DFT results

gas-phase reaction SbH2(NEt2) → SbH + HNEt2 by ωB97M(2)//PBE0-D3(BJ) (remark: not checked against measurements; the products need a change of spin) => activation enthalpy at 298 K (one step) 161.5 kJ/mol
gas-phase reaction Sn(dmamp)2 + NH3 → Sn(NH2)(dmamp) + Hdmamp, dmamp: 1-dimethylamino-2-methyl-2-propoxo by PBE0-D3(BJ) (remark: not checked against measurements; the saddle lies below the separated products; the barrier from the reactants' complex may be much higher) => activation enthalpy at 298 K (one step, from separated reactants) 48.1 kJ/mol, activation entropy at 298 K and 1 bar (one step, from separated reactants) -150 J/(mol K)
gas-phase reaction Ru(chd)(CO)2 + Si(OOH)(OSiH3)3 → RuH(OOSi(OSiH3)3)(chd)(CO)2, second reactant: a molecular model of a hydroperoxide; surface modeled: silica; chd: 1,3-cyclohexadiene by PBE0-D3(BJ)//ωB97X-D3(BJ) (remark: not checked against measurements) => activation enthalpy at 298 K (from separated reactants, singlet path) 49.3 kJ/mol
gas-phase reaction CF2CCHC(CF2)OH → CF2CCCCF2 + H2O by ωB97M(2)//PBE0-D3(BJ) (remark: the same calculation in ωB97M-V missed its lab check on main-group barriers) => activation enthalpy at 298 K (one step) 340.7 kJ/mol
the gas-phase reaction Al(N(CH3)2)(C2H5)2 → AlH(C2H5)2 + CH3NCH2 by rev-vdW-DF2//PBE0-D3(BJ) (remark: the same calculation in ωB97M-V missed its lab check on main-group barriers; the saddle lies below the separated products) => activation enthalpy at 298 K (one step) 136.1 kJ/mol
gas-phase reaction Al(C2H5)F2 → AlHF2 + C2H4 by r²SCAN-D4//PBE0-D3(BJ) (remark: the same calculation in ωB97M-V missed its lab check on main-group barriers) => activation enthalpy at 298 K (one step) 146.2 kJ/mol
gas-phase reaction SiF3(OiPr) → SiF3(OH) + propene by ωB97M(2)//PBE0-D3(BJ) (remark: not checked against measurements) => activation enthalpy at 298 K (one step) 226.6 kJ/mol
gas-phase reaction SiHMe3 + NH3 → SiMe3(NH2) + H2 by CCSD(T)//PBE0-D3(BJ) (remark: not checked against measurements; the barrier from the reactants' complex may be much higher) => activation enthalpy at 298 K (one step, from separated reactants) 181.9 kJ/mol
ligand redistribution SiH₃N(CH₃)₂(g) + BCl₃(g) → SiH₂ClN(CH₃)₂(g) + BHCl₂(g) by CCSD(T)//ωB97X-D3(BJ) (remark: not checked against measurements) => activation enthalpy at 298 K (from separated reactants, singlet path) 46.1 kJ/mol
the gas-phase abstraction Ru(EtCp)2 + OH → Ru(cyclo[C(CH2CH2)CHCHCHCH])(EtCp) + H2O by r²SCAN-D4//ωB97X-D3(BJ) (remark: the same calculation in ωB97M-V missed its lab check on activation energies) => activation enthalpy at 298 K (from separated reactants, doublet path) -33.7 kJ/mol
the gas-phase reaction Ir(MeCp)(cod) → IrH(cod) + cyclo[C(CH2)CHCHCHCH], cod: 1,5-cyclooctadiene by r²SCAN+rVV10//PBE0-D3(BJ) (remark: the same calculation in ωB97M-V missed its lab check on main-group barriers; the saddle lies below the separated products) => activation enthalpy at 298 K (one step) 295.7 kJ/mol
gas-phase reaction Ti(OMe)4 + SiH4 → TiH(OMe)3 + SiH3(OMe) by PBE0-D3(BJ) (remark: not checked against measurements; the saddle lies below the separated products; a lower saddle may have been missed) => activation enthalpy at 298 K (one step, from separated reactants) 44.0 kJ/mol, activation entropy at 298 K and 1 bar (one step, from separated reactants) -166 J/(mol K)
the gas-phase oxygen transfer Ir(acac)(CO) + N2O → IrO(acac)(CO) + N2, acac: acetylacetonate by PBE0-D3(BJ)//ωB97X-D3(BJ) (remark: the same calculation in ωB97M-V missed its lab check on activation energies; strong spin-orbit coupling is left out) => activation enthalpy at 298 K (from separated reactants, singlet path) 19.3 kJ/mol
gas-phase reaction Si(CH3)3(N(CH3)2) + Si(OH)3(Si(OH)3) → Si(CH3)3(Si(OH)3) + Si(OH)3(N(CH3)2), second reactant: a molecular model of an oxygen vacancy, which is an Si-Si bond; surface modeled: silica by r²SCAN-D4//ωB97X-D3(BJ) (remark: not checked against measurements; part of the path wasn't followed, so the barrier may be higher) => activation enthalpy at 298 K (from separated reactants, singlet path) 104.8 kJ/mol
gas-phase reaction GaCl2(OMe) → GaHCl2 + HCHO by ωB97M-V//PBE0-D3(BJ) (remark: not checked against measurements) => activation enthalpy at 298 K (one step) 159.3 kJ/mol, Gibbs energy of activation at 298 K and 1 bar (one step) 164 kJ/mol, Gibbs energy of activation at 500 K and 1 bar (one step) 166 kJ/mol, Gibbs energy of activation at 700 K and 1 bar (one step) 167 kJ/mol
gas-phase reaction Al(CH3)BrCl → AlBr + CH3Cl by CCSD(T)//PBE0-D3(BJ) (remark: the same calculation in ωB97M-V missed its lab check on main-group barriers) => activation enthalpy at 298 K (one step) 431.3 kJ/mol
the gas-phase reaction Ge(iPr)4 → GeH(iPr)3 + propene by ωB97M(2)//PBE0-D3(BJ) (remark: not checked against measurements) => activation enthalpy at 298 K (one step) 385.5 kJ/mol
the gas-phase reaction Si(CH3)2(N(CH3)2)2 + Si(OCH3)(OSiH3)3 → Si(CH3)2(OCH3)(N(CH3)2) + Si(OSiH3)3(N(CH3)2), second reactant: a molecular model of a methoxy group; surface modeled: silica by r²SCAN-D4//ωB97X-D3(BJ) (remark: not checked against measurements; part of the path wasn't followed, so the barrier may be higher) => activation enthalpy at 298 K (from separated reactants, singlet path) 72.1 kJ/mol
gas-phase reaction MoI4 + NH3 → MoI3(NH2) + HI by ωB97M-V//PBE0-D3(BJ) (remark: not checked against measurements; the barrier from the reactants' complex may be much higher) => activation enthalpy at 298 K (one step, from separated reactants) 74.8 kJ/mol, Gibbs energy of activation at 298 K and 1 bar (one step, from separated reactants) 112 kJ/mol, Gibbs energy of activation at 500 K and 1 bar (one step, from separated reactants) 139 kJ/mol, Gibbs energy of activation at 700 K and 1 bar (one step, from separated reactants) 165 kJ/mol
the gas-phase protolysis SiCl4 + CH3OH → SiCl3OCH3 + HCl by PBE0-D3(BJ)//ωB97X-D3(BJ) (remark: the same calculation in ωB97M-V missed its lab check on activation energies) => activation enthalpy at 298 K (from separated reactants, singlet path) 62.1 kJ/mol
gas-phase reaction Ti(tBu)(OMe)3 → TiH(OMe)3 + Me2C=CH2 by PBE0-D3(BJ) (remark: not checked against measurements) => activation enthalpy at 298 K (one step) 152.6 kJ/mol, activation entropy at 298 K and 1 bar (one step) -10 J/(mol K)
gas-phase reaction Hf(N(CH3)2)3Cp + HOSiH2OSiH2OH → Hf(OSiH2OSiH2OH)(N(CH3)2)3 + CpH, path: proton relay through the neighboring OH; second reactant: a molecular model of a pair of neighbouring silanols; surface modeled: silica by r²SCAN-D4//ωB97X-D3(BJ) (remark: not checked against measurements; the direct proton transfer may be lower) => activation enthalpy at 298 K (from separated reactants, singlet path) 52.1 kJ/mol
the gas-phase reaction Ir(EtCp)(CO)2 + H2 → IrH(CO)2 + EtCpH by r²SCAN-D4//PBE0-D3(BJ) (remark: not checked against measurements; the saddle lies below the separated products; oxidative addition wasn't searched) => activation enthalpy at 298 K (one step, from separated reactants) 137.8 kJ/mol
gas-phase reaction HfCp(OtBu)3 → HfCp(OH)(OtBu)2 + Me2C=CH2 by ωB97M-V//PBE0-D3(BJ) (remark: not checked against measurements) => activation enthalpy at 298 K (one step) 248.2 kJ/mol, Gibbs energy of activation at 298 K and 1 bar (one step) 253 kJ/mol, Gibbs energy of activation at 500 K and 1 bar (one step) 255 kJ/mol, Gibbs energy of activation at 700 K and 1 bar (one step) 258 kJ/mol
gas-phase reaction MoOF4 + SiH(NH2)3 → MoH(OSi(NH2)3)F4, second reactant: a molecular model of a hydride on nitride; surface modeled: silicon nitride by PW6B95-D3(BJ)//ωB97X-D3(BJ) (remark: not checked against measurements; another of the model's groups binds in the highest saddle, which may lie too low) => activation enthalpy at 298 K (from separated reactants, singlet path) 45.2 kJ/mol
reaction of ZnCl₂ with SiH₂Cl₂ to form Zn(SiHCl₂)Cl and HCl in the gas phase by r²SCAN-D4//ωB97X-D3(BJ) (remark: not checked against measurements) => activation enthalpy at 298 K (from separated reactants, singlet path) 142.5 kJ/mol
the gas-phase reaction Ta(NtBu)(NEtMe)3 + H2O → Ta(NtBu)(NEtMe)2(OH) + HNEtMe by ωB97M(2)//PBE0-D3(BJ) (remark: not checked against measurements; the reactants first form a complex; the barrier from the reactants' complex may be much higher) => activation enthalpy at 298 K (one step, from separated reactants) -8.9 kJ/mol
gas-phase abstraction pathway from ZrF₄ + SiH₃ to ZrF₃ + SiH₃F by CCSD(T)//ωB97X-D3(BJ) (remark: the same calculation in ωB97M-V missed its lab check on activation energies; its basis overbinds saddles with such heavy atoms, so the barrier is probably too low) => activation enthalpy at 298 K (from separated reactants, doublet path) 42.9 kJ/mol
gas-phase reaction V(OtBu)4 + NH3 → V(NH2)(OtBu)3 + tBuOH by ωB97M(2)//PBE0-D3(BJ) (remark: not checked against measurements; the barrier from the reactants' complex may be much higher) => activation enthalpy at 298 K (one step, from separated reactants) 83.5 kJ/mol
gas-phase reaction HfI4 + cyclo[CH2SiH2CH2SiH2] → Hf(CH2SiH2CH2SiH2I)I3, second reactant: a molecular model of a carbosilane ring of two Si; surface modeled: a low-k organosilicate by PBE0-D3(BJ)//ωB97X-D3(BJ) (remark: not checked against measurements; another of the model's groups binds in the highest saddle, which may lie too low) => activation enthalpy at 298 K (from separated reactants, singlet path) 75.2 kJ/mol
reaction of WBr₅ with SiH₄ to form W(SiH₃)Br₄ and HBr in the gas phase by PW6B95-D3(BJ)//ωB97X-D3(BJ) (remark: not checked against measurements; a structure keeps a stray imaginary mode; strong spin-orbit coupling is left out) => activation enthalpy at 298 K (from separated reactants, doublet path) 89.1 kJ/mol
the gas-phase abstraction Zn(C2H5)2 + H → Zn(C2H4)(C2H5) + H2 by CCSD(T)//ωB97X-D3(BJ) (remark: the same calculation in ωB97M-V missed its lab check on activation energies; its basis overbinds saddles with such heavy atoms, so the barrier is probably too low) => activation enthalpy at 298 K (from separated reactants, doublet path) 26.4 kJ/mol